Simulation summary

Formula & System & Method & Remark & Result \\
\hline
InGaZnO4 (amorphous, low density, 4.75 g/cm³) & O atom (neighbours Ga at 1.85 Å (which has 5 O), Ga at 1.90 Å (5 O), Ga at 1.91 Å (5 O)), pristine structure from quench run 5, 1 eV line broadening, absolute energy scale set by the measured peak of ZnO & r²SCAN with half a core hole & such values missed their lab check; a learned potential made the glass & oxygen K-edge XAS onset (0.25 Mb cross-section threshold) 533.07 eV; O K-edge absorption centroid position in the 528–548 eV window 539.54 eV; O K-edge XAS peak position (1st of 3 peaks) 536.5 eV; E_peak (O K-edge XAS, 2nd of 3 peaks) 540.7 eV; oxygen K-edge NEXAFS peak position (3rd peak out of 3) 546.4 eV \\
amorphous Ga-Zn oxide (Ga:Zn = 1:1) & O atom (neighbours Ga at 1.86 Å (which has 4 O), Ga at 1.89 Å (4 O), Ga at 1.89 Å (4 O)), defect-free, quenched sample 6, 1 eV broadening, energy scale calibrated to ZnO's measured peak & r²SCAN with half a core hole & such values missed their lab check; a learned potential made the glass & oxygen K-edge XAS onset (0.25 Mb cross-section threshold) 533.22 eV; O K-edge absorption centroid position in the 528–548 eV window 539.41 eV; O K-edge XAS peak position (1st of 2 peaks) 535.6 eV; E_peak (O K-edge XAS, 2nd of 2 peaks) 538.1 eV \\